DFT results

PBEsol+D3 run on AlInGa4Te3S3 in Cm finished: electron effective mass m* = 0.30 m₀
PBEsol run on InGe in P4/mmm finished: N(E) within ~0.4 eV of EF = 0.470 states/eV per atom
PBEsol run on Ca3SiO in Imma, Se-on-Si substitution, 1/6 substitution finished: substitution energy E_sub = -0.7 eV
SG4 run on Ca2Ir4ZnP3 in P-4m2, neutral Zn antisite on the P site (5-fold site), 30 atoms per supercell finished: N(E) within ~0.4 eV of EF = 0.367 states/eV per atom
SCAN run on ordered Ta0.5Nb0.5Sn2 in I4/mcm finished: N(E) within ~0.4 eV of EF = 0.532 states/eV per atom
r2SCAN run on SrNiSnGe2 in I4mm, neutral missing Sr atom, 25 atoms per supercell finished: average outward relaxation of the first-neighbor shell around the defect = -0.051 Å, displacement d_max of the most displaced host atom = 0.204 Å
HSE06 run on Y5AuSe4(100) in I4/m, 4.5 Å thick (remark: doubtful) finished: N(E) within ~0.2 eV of EF = 0.519 states/eV per atom
HSE06+D3(BJ) run on SnGeS2Se2 in P3m1, Sb substituting for Se (next to 3 Ge), 1 in 8 finished: computed ε(lowest unoccupied) − ε(highest occupied) = 0.000 eV
HSE06 run on Rb2PdAgF6 in I4/mmm, neutral native Ag interstitial, 30-site supercell, all Δμ = 0 relative to the elemental phases (remark: doubtful: it includes the strain energy of another functional's geometry) finished: formation enthalpy = 1.0 eV
r2SCAN run on In6GaP5As2 in Cm, Te-on-As substitution (site 1 of 2), 1/6 substitution finished: substitution energy E_sub = 0.9 eV
r2SCAN run on AgAuHgO4 in P-1 finished: computed band gap = 0.8 eV
HSE06 run on Sc8Ge3BiTe4 in R-3m, neutral Sc vacancy (next to 1 Bi, 2 Ge and 3 Te), 32-atom cell finished: N(E) within ~0.4 eV of EF = 0.191 states/eV per atom
MACE-MPA-0 (machine-learned potential) run on InGa5Bi6 in C2/m finished: max. Γ phonon freq. (computed cell) = 86.42 cm^-1
LDA run on RbInPo in Cmcm, (001) surface, 8.3 Å film finished: CBM depth below vacuum = 2.9 eV
r2SCAN run on URhIn in P-62m finished: net magnetization = 0.8 μB per atom
r2SCAN+D3(BJ) run on Ba4In2O in P21/m, neutral N interstitial, 28-atom cell, from the pure elements (remark: doubtful: it includes the strain energy of another functional's geometry) finished: formation enthalpy = -0.9 eV
r2SCAN+D3(BJ) run on MgCdZn4S6 in R3m, neutral Zn antisite on the Cd site, 48-site supercell, all Δμ = 0 relative to the elemental phases finished: formation enthalpy = -0.5 eV
r2SCAN run on Hf3TiVN5 in R3m, neutral missing vanadium atom, 40 atoms per supercell finished: N(E) within ~0.4 eV of EF = 0.378 states/eV per atom
r2SCAN run on CoIn8(10-10) in P-62m, 20.2 Å thick finished: work function Φ = 4.2 eV
HSE06+D3 run on HfSnS4 in P21/m, sheet, 2 layers finished: mean NN distance = 2.526 Å, height difference Δz between the highest and lowest atoms = 9.126 Å, mean interlayer d-spacing = 6.111 Å
PBEsol run on Ga2V2O7 in C2/m, (110) surface, 4.9 Å film finished: work function Φ = 4.5 eV
r2SCAN run on MgHgZn2S4 in I-42m, Se substituting for S, 1 in 16 finished: lattice constant a = 5.563 Å, lattice constant c = 11.37 Å, average of the 4 shortest interatomic distances from the doping site = 2.512 Å, atomic volume change ΔΩ/Ω0 = 0.916 %
PBEsol run on ordered BaAgAs0.5Sb0.5 in P-6m2 finished: K0 = 48 GPa
PBEsol run on Ru2NiAgAl6 in C2, Hg-on-Al substitution (site 4 of 6), 1/18 substitution finished: substitution energy E_sub = 1.7 eV